* YZr5N4 (C2/m): r²SCAN mean atomic volume 15 Å^3/atom
* Y3BiS6 (#11): r²SCAN electron effective mass 1.20 m0
* MgCoMnO4 (#10): HSE06 theoretical band gap 3.0 eV
* HfZr2Bi3 (#63): r2SCAN+rVV10 hafnium 5d density of states at the Fermi energy per eV per hafnium atom 0.93, zirconium 4d density of states at the Fermi energy per eV per zirconium atom 0.85, bismuth 6s density of states at the Fermi energy per eV per bismuth atom 0.010, bismuth 6p density of states at the Fermi energy per eV per bismuth atom 0.15
* NaTiBr4 (#10): r2SCAN+U+rVV10 shifted to the HSE06 gap refractive index in the long-wavelength limit 1.93, electronic contribution to the dielectric constant 3.74, 589 nm refractive index 2.01, optical anisotropy Δn in the long-wavelength limit 0.146, birefringence at 589 nm 0.188, Abbe number (νd) 15
* BaMoO4 (#12): r2SCAN shifted to the HSE06 gap refractive index in the long-wavelength limit 1.85, electronic contribution to the dielectric constant 3.42, 589 nm refractive index 1.89, optical anisotropy Δn in the long-wavelength limit 0.062, birefringence at 589 nm 0.067, Abbe number (νd) 35
* Ca2CoPdN (#123): r²SCAN number of electrons in occupied 3d states per Co atom 7.7, occupied Co 3d band centre relative to EF -2.43 eV, number of electrons in occupied 4d states per Pd atom 9.7, occupied Pd 4d band centre relative to EF -2.50 eV, number of electrons in occupied 2p states per N atom 4.5, occupied N 2p band centre relative to EF -4.38 eV
* ReTeSeCl4 (I-4): r2SCAN+rVV10 mean energy of the filled selenium 4p states measured from the valence band edge -3.34 eV, number of electrons in occupied 3p states per Cl atom 5.4, mean energy of the filled chlorine 3p states measured from the valence band edge -2.43 eV
* CaNiRu (#74): r²SCAN imaginary part of the interband dielectric function at 0.5 eV 48, imaginary part of the interband dielectric function at 0.75 eV 29, imaginary part of the interband dielectric function at 1 eV 36, imaginary part of the interband dielectric function at 1.25 eV 38, imaginary part of the interband dielectric function at 1.5 eV 33, imaginary part of the interband dielectric function at 2 eV 21
* Sr2Rh3Ga5 (#72): r²SCAN Drude plasma frequency 2.88 eV, r.m.s. Fermi speed 3.48 ×10⁵ m/s, figure of merit ρ0λ 22.1 ×10⁻¹⁶ Ω m², ωp,min 2.70 eV, max. plasma freq. 3.01 eV, ρλ product along the best axis 20.1 ×10⁻¹⁶ Ω m²
* Ba6GaSb2 (#189): r2SCAN+rVV10 (remark: elastically unstable) crystallographic density Dx 5.05 g/cm^3
* ScSb3Te6 (#166): r2SCAN+rVV10 Vzz(Sc) -0.35 ×10²¹ V/m², asymmetry parameter of the electric field gradient at Sc 0.00, modulus of the scandium nuclear quadrupole coupling e²Qq/h 1.84 MHz, highest Sc NQR frequency 0.393 MHz, Vzz(Sb) -2.68 ×10²¹ V/m², asymmetry parameter of the electric field gradient at Sb 0.86
* YSc5As6 (#12): r²SCAN yttrium 4d density of states at the Fermi energy per eV per yttrium atom 0.12, scandium 3d density of states at the Fermi energy per eV per scandium atom 0.12, arsenic 4s density of states at the Fermi energy per eV per arsenic atom 0.00, arsenic 4p density of states at the Fermi energy per eV per arsenic atom 0.074
* Ti2Mn12P7 (#174): r²SCAN shortest Mn–P distance 2.27 angstrom, shortest Ti–P distance 2.68 angstrom
* Y4InS2 (Cmcm): r2SCAN+rVV10 modulus of rigidity (G) 41.0 GPa, Young's modulus 105 GPa, Poisson's ratio σ 0.28, crystallographic density Dx 5.10 g/cm^3, bulk modulus 78.0 GPa, elastic anisotropy (universal index) 0.74
* RbCd(NO2)3 (#146): r2SCAN shifted to the HSE06 gap refractive index in the long-wavelength limit 1.69, electronic contribution to the dielectric constant 2.87, 589 nm refractive index 1.72, optical anisotropy Δn in the long-wavelength limit 0.002, birefringence at 589 nm 0.000, Abbe number (νd) 31